Compound & Space group & Case & Functional & Remark & Result \\
\hline
Zn2CdMg3Se6 & No. 8 & neutral magnesium vacancy (site 2 of 3), simulation box of 36 atoms & r²SCAN & doubtful: the moment doesn't fit the electron count, so bands are partly filled on this k-mesh & total spin moment m_s of the cell 1.805 μB; largest local spin magnetic moment μ_spin 0.307 μB \\
As2O3 & - & sheet & r²SCAN & - & IP 6.33 eV \\